Computed values

HSE06 run on Al5Ga3Ge4O20 in P1 (remark: doubtful) finished: onset of strong absorption (10 per μm) = 6.593 eV
r2SCAN run on Ba1 Cu2 La2 S6 Sr1 in Amm2 finished: onset of strong absorption (10 per μm) = 3.108 eV, reflectance at 589 nm = 22.08 %, refractive index at 589 nm = 2.772, extinction coefficient at 589 nm = 0.047, refractive index at 193 nm = 2.188, extinction coefficient at 193 nm = 1.561
r2SCAN run on Be1 Cd5 S3 Te3 in Cm finished: onset of strong absorption (10 per μm) = 2.894 eV, reflectance at 589 nm = 22.98 %, refractive index at 589 nm = 2.830, extinction coefficient at 589 nm = 0.172, refractive index at 193 nm = 1.912, extinction coefficient at 193 nm = 2.030
PBEsol run on Al4 Cd1 Sb4 Se1 in Cm finished: onset of strong absorption (10 per μm) = 2.103 eV, reflectance at 589 nm = 41.13 %, refractive index at 589 nm = 4.525, extinction coefficient at 589 nm = 0.470, refractive index at 193 nm = 0.890, extinction coefficient at 193 nm = 2.074
r2SCAN run on Ag2 O6 Te1 Zn2 in C2/m finished: onset of strong absorption (10 per μm) = 3.833 eV, reflectance at 589 nm = 13.00 %, refractive index at 589 nm = 2.128, extinction coefficient at 589 nm = 0.013, refractive index at 193 nm = 1.759, extinction coefficient at 193 nm = 0.914
r2SCAN run on SrIn2S4 in I422 finished: onset of strong absorption (10 per μm) = 3.562 eV, reflectance at 589 nm = 18.40 %, refractive index at 589 nm = 2.502, extinction coefficient at 589 nm = 0.000, refractive index at 193 nm = 2.426, extinction coefficient at 193 nm = 1.939
HSE06 run on In5 P3 S3 in Pmm2 finished: onset of strong absorption (10 per μm) = 3.197 eV, reflectance at 589 nm = 23.20 %, refractive index at 589 nm = 2.856, extinction coefficient at 589 nm = 0.078, refractive index at 193 nm = 1.952, extinction coefficient at 193 nm = 2.048
TASK run on NaSbSe2 in C2/m finished: onset of strong absorption (10 per μm) = 2.311 eV, reflectance at 589 nm = 33.92 %, refractive index at 589 nm = 3.778, extinction coefficient at 589 nm = 0.201, refractive index at 193 nm = 0.877, extinction coefficient at 193 nm = 1.951
v2-sregTM run on Ir1 P2 in P21/c finished: onset of strong absorption (10 per μm) = 1.928 eV, reflectance at 589 nm = 43.42 %, refractive index at 589 nm = 4.755, extinction coefficient at 589 nm = 0.705, refractive index at 193 nm = 2.165, extinction coefficient at 193 nm = 2.559
PBEsol run on Cr2 In1 O8 Sc1 in P-3m1 finished: onset of strong absorption (10 per μm) = 1.867 eV, reflectance at 589 nm = 29.33 %, refractive index at 589 nm = 2.927, extinction coefficient at 589 nm = 1.071, refractive index at 193 nm = 1.953, extinction coefficient at 193 nm = 1.828
evGW0@PBEsol run on Ag4 B4 S1 Se6 Te1 in P1 finished: onset of strong absorption (10 per μm) = 3.012 eV, reflectance at 589 nm = 26.30 %, refractive index at 589 nm = 3.105, extinction coefficient at 589 nm = 0.000, refractive index at 193 nm = 2.136, extinction coefficient at 193 nm = 1.981
HSE06 run on Ir4 Li1 Na3 Sn4 Ti4 in P-43m finished: onset of strong absorption (10 per μm) = 2.213 eV, reflectance at 589 nm = 45.48 %, refractive index at 589 nm = 5.139, extinction coefficient at 589 nm = 0.126, refractive index at 193 nm = 1.584, extinction coefficient at 193 nm = 2.368
DD-r2SCANH run on Cs1 F6 Ge1 Na1 in C2 finished: onset of strong absorption (10 per μm) = 13.22 eV, reflectance at 589 nm = 1.537 %, refractive index at 589 nm = 1.283, extinction coefficient at 589 nm = 0.000, refractive index at 193 nm = 1.309, extinction coefficient at 193 nm = 0.000
r2SCAN run on Si1 Sn11 in C2 finished: onset of strong absorption (10 per μm) = 0.895 eV, reflectance at 589 nm = 64.08 %, refractive index at 589 nm = 4.784, extinction coefficient at 589 nm = 4.452, refractive index at 193 nm = 0.616, extinction coefficient at 193 nm = 2.161
r2SCANh run on SrScAgSe3 in Cmcm finished: onset of strong absorption (10 per μm) = 2.838 eV, reflectance at 589 nm = 25.39 %, refractive index at 589 nm = 3.028, extinction coefficient at 589 nm = 0.098, refractive index at 193 nm = 2.101, extinction coefficient at 193 nm = 1.545
rev-vdW-DF2 run on Al1 B4 P3 Sb2 in R3m finished: onset of strong absorption (10 per μm) = 2.628 eV, reflectance at 589 nm = 34.11 %, refractive index at 589 nm = 3.806, extinction coefficient at 589 nm = 0.085, refractive index at 193 nm = 1.709, extinction coefficient at 193 nm = 2.978
LDA run on Mg2AgGaS4 in I-42m finished: onset of strong absorption (10 per μm) = 3.029 eV, reflectance at 589 nm = 21.95 %, refractive index at 589 nm = 2.762, extinction coefficient at 589 nm = 0.057, refractive index at 193 nm = 2.590, extinction coefficient at 193 nm = 1.741
r2SCAN+rVV10 run on As1 F6 Ge6 N1 O8 in R3 finished: onset of strong absorption (10 per μm) = 2.829 eV, reflectance at 589 nm = 12.23 %, refractive index at 589 nm = 2.076, extinction coefficient at 589 nm = 0.000, refractive index at 193 nm = 1.799, extinction coefficient at 193 nm = 0.966
r2SCAN run on Ba1 Cu1 Sb1 Sr1 in F-43m finished: onset of strong absorption (10 per μm) = 0.810 eV, reflectance at 589 nm = 38.86 %, refractive index at 589 nm = 3.266, extinction coefficient at 589 nm = 1.780, refractive index at 193 nm = 0.834, extinction coefficient at 193 nm = 1.582
PBEsol run on In4HfSn2O12 in P1 finished: onset of strong absorption (10 per μm) = 3.383 eV, reflectance at 589 nm = 16.75 %, refractive index at 589 nm = 2.383, extinction coefficient at 589 nm = 0.074, refractive index at 193 nm = 2.268, extinction coefficient at 193 nm = 0.823
LC-ωPBE run on S1 Se1 Te2 Zn4 in Pm finished: onset of strong absorption (10 per μm) = 7.203 eV, reflectance at 589 nm = 13.00 %, refractive index at 589 nm = 2.128, extinction coefficient at 589 nm = 0.000, refractive index at 193 nm = 2.603, extinction coefficient at 193 nm = 0.016
r2SCAN run on Ag4 I8 K2 Li1 Na1 in P222 finished: onset of strong absorption (10 per μm) = 3.373 eV, reflectance at 589 nm = 13.21 %, refractive index at 589 nm = 2.142, extinction coefficient at 589 nm = 0.000, refractive index at 193 nm = 2.098, extinction coefficient at 193 nm = 1.123
CAM-B3LYP run on Cs1 Hg2 Te4 Tl1 in I222 finished: onset of strong absorption (10 per μm) = 4.593 eV, reflectance at 589 nm = 15.67 %, refractive index at 589 nm = 2.311, extinction coefficient at 589 nm = 0.000, refractive index at 193 nm = 2.534, extinction coefficient at 193 nm = 1.480
rev-vdW-DF2 run on Ga2 In2 S3 Te3 in Cm finished: onset of strong absorption (10 per μm) = 1.548 eV, reflectance at 589 nm = 36.23 %, refractive index at 589 nm = 3.738, extinction coefficient at 589 nm = 1.000, refractive index at 193 nm = 1.411